Simulation summary

## RbU$_2$O$_6$ (space group P4mm, No. 99)
harmonic phonons (r2SCAN+U, with PBEsol+U's Born charges) results
lowest optical phonon at Γ (negative if imaginary) by r2SCAN+U: 68 cm⁻¹
highest phonon at Γ without the LO shift by r2SCAN+U: 739 cm⁻¹
lowest phonon among the waves that double the cell (negative if imaginary) by r2SCAN+U: -192 cm⁻¹
most imaginary phonon (negative, or 0 if there is none) by r2SCAN+U: -192 cm⁻¹
top of the phonon spectrum by r2SCAN+U: 825 cm⁻¹